Q: What does DFT (PBEsol) give for Co5 Ge1 Mn6(010) in Cmmm (18.1 Å slab)?
A: The average nearest-neighbour interatomic distance is 2.416 Å, the film thickness (nucleus to nucleus) is 16.25 Å and the shortest interatomic distance d_min is 2.308 Å.

Task: estimate the DFT (r2SCAN) result for Al3 V5(100) in I-4m2 (9.2 Å slab).
Answer: average nearest-neighbour interatomic distance 2.578 Å, film thickness (nucleus to nucleus) 7.640 Å and shortest interatomic distance d_min 2.473 Å